Na₃O₈ScV₂ in C2/m / HSE06 hybrid DFT / calculated minimum vertical gap between the valence and conduction bands 4.81 eV
chalcopyrite CuGaTe₂ / an optimally tuned hybrid (PBE-based) / tuned short-range exact-exchange admixture 30.0 % / ⟨r²⟩ − ⟨r⟩² of the Wannier function used for tuning 3.19 Å²